Simulation summary

Formula & Space group & Theory & Result \\
\hline
Cu₈Li₅Zn & #12 & r2SCAN & mean interatomic distance between zinc and its 12 nearest neighbouring atoms 2.577 Å; mean interatomic distance between lithium and its 12 nearest neighbouring atoms 2.580 Å \\
W₂Au₁₀Zn₃Pd & #38 & r2SCAN & mean interatomic distance between zinc and its 12 nearest neighbouring atoms 2.856 Å \\